First-principles data

Task: estimate the ωB97M-V with measured sublimation enthalpies result for the MoO$_2$Br$_2$/CH$_3$CH(CH$_3$)OH process for Mo, MoO$_2$Br$_2$(g) + 3 CH$_3$CH(CH$_3$)OH(g) → Mo(s) + 3 CH$_3$C(CH$_3$)O(g) + 2 HBr(g) + 2 H$_2$O(g) (remark: this method missed its lab check).
Answer: 298 K reaction enthalpy 0.71 eV

Q: What does ωB97M(2) with measured sublimation enthalpies give for the reaction RuCp2(g) + 25 O3(g) → Ru(s) + 10 CO2(g) + 25 O2(g) + 5 H2O(g) (remark: the same calculation in ωB97M-V missed its lab check)?
A: The 298 K reaction enthalpy is -100.66 eV.